mBEEF run on orthorhombic In5 P2 Sb3 [Immm], [100], [001] shear strain component = +3.38% finished: near-Fermi-level density of states (DOS, window half-width ≈ 0.2 eV) = 0.515 states/eV per atom
BEEF-vdW run on Ni3Au2Ga2 [C2/m], on the lattice of Pd3Au2Ga2 finished: near-Fermi-level density of states (DOS, window half-width ≈ 0.2 eV) = 0.647 states/eV per atom
r²SCAN+D3(BJ) run on orthorhombic Al2 Ga1 In1 Sb4 [P222] finished: near-Fermi-level density of states (DOS, window half-width ≈ 0.2 eV) = 0.344 states/eV per atom
HSE run on tetragonal Al4 Cu3 Ru1 [P4/mmm] finished: near-Fermi-level density of states (DOS, window half-width ≈ 0.2 eV) = 0.302 states/eV per atom, Hill shear modulus = 57.22 GPa, modulus of elasticity (Hill average) = 151.5 GPa, elastic stiffness c11 = 255.7 GPa, elastic stiffness c12 = 47.00 GPa, elastic stiffness c13 = 127.3 GPa
r²SCAN-L run on cubic Cu7 Pb1 [Fm-3m] finished: near-Fermi-level density of states (DOS, window half-width ≈ 0.2 eV) = 0.287 states/eV per atom
TASK run on tetragonal Cr1 Mn1 V4 [P4/mmm] finished: near-Fermi-level density of states (DOS, window half-width ≈ 0.2 eV) = 0.783 states/eV per atom
r²SCAN run on monoclinic As6 Mo1 Nb3 [Cm], 12 GPa finished: near-Fermi-level density of states (DOS, window half-width ≈ 0.2 eV) = 0.301 states/eV per atom
revTPSS run on tetragonal La2 N2 Te2 Ti1 [I4/mmm] finished: near-Fermi-level density of states (DOS, window half-width ≈ 0.2 eV) = 0.038 states/eV per atom
HSE run on tetragonal C2 Co1 Sc1 [P4/nmm] finished: near-Fermi-level density of states (DOS, window half-width ≈ 0.2 eV) = 0.083 states/eV per atom
LDA run on cubic B4 Nb3 Ta1 [Pm-3m], uniaxially strained by +1.6% along [110] finished: near-Fermi-level density of states (DOS, window half-width ≈ 0.2 eV) = 0.222 states/eV per atom
HSE12s run on CrB [Cmcm], +4.5% shear strain between [001] and [010] finished: near-Fermi-level density of states (DOS, window half-width ≈ 0.2 eV) = 0.423 states/eV per atom, average Fermi velocity = 4.935 10⁵ m/s, strain energy E_s = 12.05 meV atom⁻¹, shear stress σ_s = 10.76 GPa
HISS run on orthorhombic Hf1 Mg1 N1 Sn1 [Cmcm], with the lattice vectors of HfSnZnN finished: near-Fermi-level density of states (DOS, window half-width ≈ 0.2 eV) = 0.253 states/eV per atom
LDA run on gamma-ZrH finished: near-Fermi-level density of states (DOS, window half-width ≈ 0.2 eV) = 0.560 states/eV per atom
LDA run on Co3Ga2Al2 [R-3m] finished: near-Fermi-level density of states (DOS, window half-width ≈ 0.2 eV) = 0.698 states/eV per atom
HSE run on rhombohedral Mo3 Nb1 Zr2 [R-3m] finished: near-Fermi-level density of states (DOS, window half-width ≈ 0.2 eV) = 0.490 states/eV per atom, Hill shear modulus = 66.20 GPa, modulus of elasticity (Hill average) = 178.2 GPa, elastic stiffness c11 = 292.6 GPa, elastic stiffness c12 = 153.8 GPa, elastic stiffness c13 = 137.3 GPa
TASK run on hexagonal C1 Ga1 Mn1 V1 [P-6m2] finished: near-Fermi-level density of states (DOS, window half-width ≈ 0.2 eV) = 0.294 states/eV per atom, spin polarization around the Fermi energy = -44.94 %, maximum atom-resolved spin moment = 2.861 Bohr magnetons
r²SCAN run on CdPbPSb [I212121] finished: near-Fermi-level density of states (DOS, window half-width ≈ 0.2 eV) = 0.068 states/eV per atom
SCAN run on tetragonal Nb1 Pb2 Ta1 Y2 [P-4m2] finished: near-Fermi-level density of states (DOS, window half-width ≈ 0.2 eV) = 0.920 states/eV per atom
mBEEF run on trigonal As2 C1 Mn6 [P-31m], 10 GPa (remark: doubtful: the cell isn't fully relaxed) finished: near-Fermi-level density of states (DOS, window half-width ≈ 0.2 eV) = 0.988 states/eV per atom, spin polarization around the Fermi energy = -3.90 %, maximum atom-resolved spin moment = 2.086 Bohr magnetons
LDA run on MgSc2ZrO [P4/mmm] finished: near-Fermi-level density of states (DOS, window half-width ≈ 0.2 eV) = 0.617 states/eV per atom
GGA-PBEsol run on tetragonal Cd3 Hf5 [P4/mmm] finished: near-Fermi-level density of states (DOS, window half-width ≈ 0.2 eV) = 0.723 states/eV per atom
HSE run on tetragonal Al1 Co1 Cu1 Ru1 [P4mm], [001], [110] shear strain component = +3% (remark: doubtful: the cells may be in different spin or electronic states, so their differences needn't come from the stated change) finished: near-Fermi-level density of states (DOS, window half-width ≈ 0.2 eV) = 0.350 states/eV per atom, spin polarization around the Fermi energy = -43.81 %, maximum atom-resolved spin moment = 1.746 Bohr magnetons
TM run on rhombohedral Nb1 S3 Se3 Sn2 [R3], 6 GPa (remark: doubtful: the average over energy may be far from the value at the Fermi level itself, and can even change the other way) finished: near-Fermi-level density of states (DOS, window half-width ≈ 0.2 eV) = 0.233 states/eV per atom
LDA run on monoclinic Au1 Li3 Zn1 [C2/c] finished: near-Fermi-level density of states (DOS, window half-width ≈ 0.2 eV) = 0.315 states/eV per atom